Simulation summary

* wurtzite GaN (P63mc), Re atom occupying a Ga lattice site, charge +1, spin 1/2, about Cs symmetry, nucleus: Ga with 4 N at 1.93 to 1.97 Å, 3.15 Å from the atom with the most spin: r2SCAN on HSE06 geometries (remark: the sign means little, as η is near 1) CQ(⁶⁹Ga) 9.38 MHz